According to hybrid DFT (HSE06), Mn on Mg's site in MgO in Fm-3m (charge +1, spin 2, about D4h symmetry, nucleus: Mg with 6 O at 2.07 to 2.12 Å, 2.99 Å from the atom with the most spin, mean of 4 alike) has a ²⁵Mg NQCC of 1.17 MHz, a quadrupolar asymmetry parameter η<sub>Q</sub> of 0.60, a Voronoi spin population of the atom of 0.001 electrons and an atomic s spin population ρ<sub>s</sub> (PAW sphere) of 0.001 electrons.